HSE06 predicts that P replacing Ga (PGa) in GaAs (charge +1, spin 1/2, about C3v symmetry, nucleus: As with 1 P at 2.42 Å and 3 Ga at 2.50 Å, 3.96 Å from the atom with the most spin) (remark: rough, as it's sensitive to the k-mesh; the isotropic part lacks core polarization; in a test radical the isotropic part was over 25% off the all-electron value) has a smallest-magnitude principal value of the ⁷⁵As hyperfine tensor of 30.3 MHz, a ⁷⁵As hyperfine principal component A_2 (ordered by magnitude) of 30.4 MHz and a largest-magnitude principal value of the ⁷⁵As hyperfine tensor of 113 MHz.

HSE06 gives Pt at a substitutional site adjacent to As at a substitutional site (PtSi–AsSi) in Si (charge 0, spin 1/2, about Cs symmetry, nucleus: As with 3 Si at 2.37 to 2.38 Å and 1 Pt at 2.43 Å, part of the defect, 2.43 Å from the atom with the most spin) (remark: the isotropic part lacks core polarization; in a test radical the isotropic part was over 25% off the all-electron value) a smallest-magnitude principal value of the ⁷⁵As hyperfine tensor of -42.0 MHz, a ⁷⁵As hyperfine principal component A_2 (ordered by magnitude) of -43.3 MHz and a largest-magnitude principal value of the ⁷⁵As hyperfine tensor of -48.2 MHz.